DFT results

Crystal & Symmetry & System & Theory & Remark & Result \\
\hline
gaseous HfCl(OEt) & - & name: chloro(ethoxo)hafnium & ωB97M-V//ωB97X-D3(BJ) & the spin-orbit correction may lower a closed shell slightly too much & multiplicity of the electronic ground state 1 \\
uncoated Cu$_2$O(111) substrate & - & ordered monolayer of the sulfonic acid C8H18O3S (R-SO3H → RSO3* + H*, R = octyl, H* on a surface anion), surface density 3.23 molecules per nm², 1 in each cell & r2SCAN+rVV10 on rev-vdW-DF2 geometries & this kind of calculation missed its lab check; such changes were mostly too negative; a non-stoichiometric surface may be more stable; includes a rearrangement of the surface & surface-dipole contribution to the work function change on coating (vacuum-level step, no band bending) -0.80 eV \\
amorphous ternary oxide containing indium and zinc in a mole ratio of 1 to 2 & - & O atom (neighbours Zn at 1.90 Å (which has 4 O), Zn at 1.98 Å (3 O), Zn at 2.01 Å (4 O), In at 2.36 Å (6 O); 3.77 Å from the defect) at an O vacancy holding one H (charge 0; as H on metal; the missing O was bonded to 1 In and 3 Zn; nearest metals Zn at 2.0 Å, Zn at 2.2 Å, Zn at 2.3 Å, In at 2.4 Å and Zn at 2.7 Å) & r2SCAN & not checked against measurements; a learned potential made the glass; it may ionize in a larger cell; this form is never the stable one in HSE06 & A$_{iso}$(¹⁷O) -56.5 MHz; smallest-magnitude principal component of the oxygen-17 hyperfine interaction -43.9 MHz; principal ¹⁷O hyperfine coupling constant of intermediate magnitude -44.1 MHz; largest-magnitude ¹⁷O A-tensor principal component -81.5 MHz \\
SrF2(111) & - & reaction Sr(py)* + 2 F* → Sr vacancy + SrF2(py)(g) (py = pyridine) at a top Sr atom (originally bonded to 7 F), 1.29 nm² cell & RPBE//r2SCAN+rVV10 & not checked against measurements & E$_{des}$ of the etch product 4.47 eV \\
SiH$_4$(ads) on β-Si$_3$N$_4$(10$\bar{1}$0), surface termination 4.5 NH$_2$/nm² + 4.5 NH/nm² & - & intact molecule, surface coverage 0.76 nm^-2 & HSE06-D3//r2SCAN+rVV10 & not checked against measurements & adsorption energy, defined as E(adsorbate/surface) − E(surface) − E(free adsorbate) -0.39 eV \\
zinc-blende SiGe & F-43m & P on Si's site next to interstitial H, an ordered alloy, charge +1, spin 1/2, about C3v symmetry, nucleus: H with 1 P at 1.50 Å and 1 Ge at 1.85 Å, part of the defect, 1.85 Å from the atom with the most spin & HSE06 & this charge is never the stable one & atomic spin population (Voronoi partitioning) 0.139 electrons; spin-up minus spin-down s occupation in the atom's PAW sphere -0.012 electrons; p-orbital spin population in the atom's PAW sphere 0.011 electrons \\
first intermediate in the cleavage of the Sc–N bond of the ScN cluster model Sc(OH)$_2$(H$_2$O)-NHSc(OH)$_2$(H$_2$O) by H$_3$PO$_4$ in aqueous solution & - & 3 further explicit waters, etchant at 1 mol/L, a path on which the metal first binds the new group; at this point: with the bond whole and a new group other than water on the metal & B3LYP-D4/C-PCM & - & r(Sc–N_leaving) 2.206 Å \\
Ti(CH$_3$)Cl$_3$/γ-TiAl(110) (Al-terminated) & - & - & rev-vdW-DF2 & this method missed its lab check on binding energies & adsorption Gibbs free energy ΔG$_{ads}$(T, p) at T = 200 °C and p = 10 Pa, harmonic approximation -0.88 eV; adsorption Gibbs free energy ΔG$_{ads}$(T, p) at T = 300 °C and p = 10 Pa, harmonic approximation -0.59 eV; adsorption Gibbs free energy ΔG$_{ads}$(T, p) at T = 400 °C and p = 10 Pa, harmonic approximation -0.30 eV \\
gas-phase dissociative electron attachment e⁻ + GeCl2(NCMe) → GeCl(NCMe) + Cl⁻ & - & NCMe: acetonitrile & B2GP-PLYP-D3(BJ)//ωB97X-D3(BJ) & not checked against measurements & thermodynamic threshold energy at 0 K 0.50 eV \\
gas-phase reaction InEt → In + Et & - & - & r2SCAN-D4//PBE0-D3(BJ) & not checked against measurements; spin-orbit coupling is treated only roughly & bond dissociation enthalpy, ΔH_298 169.2 kJ mol⁻¹ \\
substitutional Y_Zr defect at the (010) 180° domain wall of Pca2_1 ZrO$_2$ & - & tetragonal mode in antiphase across the wall, in-register polar layers (Pbca-like), -1 charge state, defect position (0, 0, 0) in nonpolar parent cell units, one defect every 54 Å² of wall, wall motion via oxygen crossing the cation layer & r2SCAN on r2SCAN+rVV10 geometries & not checked against measurements & total barrier to moving the same area of domain wall with no defect present 0.688 eV \\
amorphous phase of In-Ga-Zn-O with 2:2:1 cation stoichiometry & - & O atom (bonded to 3 Ga at 1.85 to 2.07 Å), quenched structure 3, no defects & r2SCAN & such values missed their lab check; a learned potential made the glass & ¹⁷O C_Q 5.34 MHz; electric-field-gradient (EFG) asymmetry η 0.14 \\
the aqueous equilibrium [ZrCl3(H2O)4]⁺ + Cl⁻ ⇌ [ZrCl4(H2O)2] + 2 H2O & - & - & DLPNO-CCSD(T)/CBS//B3LYP-D4 plus ωB97M-V/SMD solvation with no outer waters & the same calculation in ωB97M-V/SMD missed its lab check; the method's mean absolute error on like measurements is 9.5 log units & log10 of the association constant at 25 °C 11.0 \\
F substituting for one Si atom in the top layer of Si/Ti-terminated TiSi(210) & - & axes b < c < a, F relaxes off the site & rev-vdW-DF2 & this method missed its lab check on pure metals & incorporation energy of F in place of Si (F supplied by gaseous HF minus ½ H$_2$, displaced atom going to crystalline Si) -0.20 eV; solute segregation energy (zero at the corresponding site 5.0 Å deep, negative where this site is more stable) -1.62 eV \\
boron carbide & Cm & N dopant on a C site (NC), at the 2a Wyckoff position with 4 B nearest neighbours, average distance 1.56 Å & HSE06 & - & shortest N–B separation, defect charge +1 1.39 Å; nitrogen displacement from the lattice site in the +1 charge state 0.02 Å; shortest N–B separation, defect charge -1 1.41 Å; nitrogen displacement from the lattice site in the -1 charge state 0.63 Å \\
MeSO3H adsorbed on Si(100)-(2×1), with one OH and one H on each dimer, and every OH on the same side of the row & - & intact molecule, surface coverage 0.85 nm^-2 & rev-vdW-DF2//r2SCAN+rVV10 & not checked against measurements; at best metastable, as a reacted form is lower in r2SCAN+rVV10 & adsorption energy, defined as E(adsorbate/surface) − E(surface) − E(free adsorbate) -0.88 eV \\
(100) facet of HfF$_4$ & - & reaction Hf(C2H5)2* + 2 F* → Hf vacancy + HfF2(C2H5)2(g) at a top Hf atom (originally bonded to 6 F), surface area of 1.52 nm² per cell & rev-vdW-DF2//r2SCAN+rVV10 & not checked against measurements & E$_{des}$ of the etch product 2.42 eV \\
amorphous ternary oxide containing indium and zinc in a mole ratio of 5 to 1 & - & metal atom (of those within 4 Å) whose 1s level changes most at interstitial H (charge +1) & LAK ΔSCF on r2SCAN geometries & not checked against measurements; a learned potential made the glass; without the cell's charged background, about 0.2 eV higher per unit of positive charge & In 3d ⟨ΔE$_b$⟩ over 5 In sites (zero at the mean In binding energy of the film without defects) 0.24 eV; In 3d XPS binding-energy shift from the element's average in the defect-free film (lowest of 5 sites occupied by In) 0.16 eV; highest In 3d core-level shift among 5 In sites, relative to the mean In 3d binding energy of the defect-free film 0.37 eV \\
amorphous phase of In-Ga-Zn-O with 2:3:1 cation stoichiometry & - & O atom (bonded to 1 In and 2 Ga; 2.80 Å from the defect) at an O vacancy (charge 0; the missing O was bonded to 1 In and 2 Ga; nearest metals Ga at 1.5 Å, Ga at 1.5 Å, In at 2.3 Å, Ga at 2.7 Å and Ga at 3.5 Å) & r2SCAN & such values missed their lab check; a learned potential made the glass & ¹⁷O C_Q 4.74 MHz; electric-field-gradient (EFG) asymmetry η 0.81 \\
AlMe3 adsorbed on bare rutile GeO2(110) & - & intact molecule, surface coverage 0.93 nm^-2 & RPBE-D3//r2SCAN+rVV10 & not checked against measurements; the gap nearly closes, so it's sensitive to the cell and method; depends on the slab's thickness; counts from the monomer, though the vapour can be largely dimers; at best metastable, as a reacted form is lower in r2SCAN+rVV10 & adsorption energy, defined as E(adsorbate/surface) − E(surface) − E(free adsorbate) -1.01 eV \\
Mo_6 cluster adsorbed on a freestanding MoS$_2$ monolayer with a top-side S vacancy concentration of 1/16 & - & best structure from the search, no reaction with the substrate & r2SCAN+rVV10 & this method missed its lab check; the program warned about an electronic state & formation energy per atom relative to the bulk metal 2.20 eV; mean adsorption energy per atom relative to free atoms (positive = exothermic) 3.79 eV \\
NH$_2$/NH$_3$-terminated AlN(0001), with NH$_2$ on 3/4 and NH$_3$ on 1/4 of the topmost Al atoms & - & reaction N-H* + Mo(NMe2)4 → N-Mo(NMe2)3* + HNMe2 (Mo(NMe2)4 = tetrakis(dimethylamido)molybdenum), supercell area 1.00 nm², p$_{gas}$ = 10 Pa & transition-state theory on rev-vdW-DF2//r2SCAN+rVV10 & this method missed its lab check on sticking probabilities; a lower path may exist; crowded by its periodic images; its electronic state is in doubt; the polar slab has an unscreened field & Arrhenius activation energy of the surface reaction starting from the adsorbed state at 250 °C 1.71 eV; lg(k/s⁻¹) for the reaction starting from the adsorbed state, 250 °C -7.5; decadic logarithm of the reaction probability per incident molecule at 250 °C -20.4 \\
amorphous phase of In-Ga-Zn-O with 5:1:6 cation stoichiometry & - & Zn atom (neighbours O at 1.97, 2.00, 2.09 and 2.19 Å; H at 1.82 Å; nearest metal In at 3.02 Å; 1.82 Å from the defect) at an O vacancy holding two H (charge 0; as two H on metals; the missing O was bonded to 1 In and 3 Zn; nearest metals Zn at 1.9 Å, Zn at 1.9 Å, In at 2.1 Å, Zn at 2.2 Å and In at 3.6 Å) & r2SCAN & not checked against measurements; a learned potential made the glass; with the core hole its sign may differ & initial-state Zn 1s core-level binding energy shift relative to the Zn average in the defect-free film 0.09 eV; initial-state Zn 1s core-level shift (CLS) from the same atom's binding energy in the pristine structure 0.39 eV \\
the reaction Al(EtCp)(CH3)* → Al(EtCp)* + CH3* on Al-terminated RuAl(100) & - & - & r2SCAN+rVV10//rev-vdW-DF2 & the same calculation in rev-vdW-DF2 missed its lab check & energy barrier for the surface reaction from the adsorbed initial state 1.62 eV \\
Mo(CH$_2$CHCHCH$_2$)$_3$(g) + 24 N$_2$O(g) → Mo(s) + 12 CO$_2$(g) + 9 H$_2$(g) + 24 N$_2$(g) & - & - & ωB97M-V with measured sublimation enthalpies & this method missed its lab check & heat of reaction at 298 K (ΔH) -74.12 eV \\
amorphous ternary oxide containing indium and zinc in a mole ratio of 1 to 3 & - & O atom (bonded to 2 In and 2 Zn; 2.45 Å from the defect) at an O vacancy holding one H (charge -1; as H on metal; the missing O was bonded to 1 In and 3 Zn; nearest metals In at 1.4 Å, Zn at 1.8 Å, Zn at 2.1 Å, Zn at 2.7 Å and Zn at 3.3 Å) & r2SCAN & such values missed their lab check; a learned potential made the glass; it may ionize in a larger cell; metals trap two of the electrons, and in HSE06 such forms are almost never as stable as charge +1; the sign means little, as η is near 1 & ¹⁷O C_Q 1.58 MHz; electric-field-gradient (EFG) asymmetry η 1 \\
gaseous W(CO)5(OH2)⁻ & - & in loosely held pieces, anion of: aquapentacarbonyltungsten & ωB97M-V//ωB97X-D3(BJ) & - & multiplicity of the electronic ground state 2 \\
isolated Cl⁰–Sc⁰ atom pair & - & most stable electronic state found & scalar-relativistic r2SCAN & - & ΔE from the lowest to the next-lowest electronic configuration found at R = 1.2 Å 0.01 eV; ΔE from the lowest to the next-lowest electronic configuration found at R = 1.3 Å 0.66 eV; ΔE from the lowest to the next-lowest electronic configuration found at R = 1.4 Å 0.71 eV; ΔE from the lowest to the next-lowest electronic configuration found at R = 1.5 Å 0.65 eV; ΔE from the lowest to the next-lowest electronic configuration found at R = 1.6 Å 0.53 eV; ΔE from the lowest to the next-lowest electronic configuration found at R = 1.8 Å 0.18 eV \\
Co native oxide surface model: wurtzite CoO(0001), 5.7 OH/nm², all bridging & - & reaction O-H* + HfCl4 → O-HfCl3* + HCl, supercell area 1.40 nm², p$_{gas}$ = 10 Pa & transition-state theory on optB88-vdW//r2SCAN+rVV10 & not checked against measurements; other bonds change too; this method nearly closes the oxide's gap; with estimated vibrations & Arrhenius activation energy for product desorption into the gas phase at 250 °C 0.33 eV; log10 of the rate coefficient for desorption of the gaseous product in s⁻¹ at 250 °C 12.7 \\
the reaction Ru(cymene)(tmm)(g) + 14 NH3(g) → Ru(s) + 14 HCN(g) + 24 H2(g) & - & cymene: p-cymene, tmm: trimethylenemethane & ωB97M(2) with measured sublimation enthalpies & the same calculation in ωB97M-V missed its lab check & heat of reaction at 298 K (ΔH) 25.30 eV \\
gaseous SnF4(PH3) & - & name: tetrafluoro(phosphine)tin & ωB97M-V//ωB97X-D3(BJ) & - & tin 5s content of the orbital containing the added electron in the fragmented negative ion 43 %; fluorine 2p content of the orbital containing the added electron in the fragmented negative ion 33 %; tin 5p content of the orbital containing the added electron in the fragmented negative ion 18 %; proportion of the fragmented anion's extra-electron orbital not accounted for by shells occupied in the isolated atoms 5 %; root-mean-square radius of the orbital occupied by the excess electron in the dissociated anion 1.8 Å \\
Si-doped m-Hf$_{0.5}$Zr$_{0.5}$O$_2$ (P21/c), 6.25 cat% Si & - & coherent with the (111) plane of the polar phase at +3% biaxial strain, in its own most stable orientation, one SQS supercell (Hf$_{15}$Zr$_{15}$Si$_2$O$_{64}$) & r2SCAN+rVV10 & - & density 7.848 g/cm3; effective polar optical phonon frequency 334 cm⁻¹ \\